[PBEsol] orthorhombic CaFeRuSiP (Imm2): calculated band gap = 0.0 eV
[GAM] Sc4SbTe3 (Cmmm): calculated band gap = 0.0 eV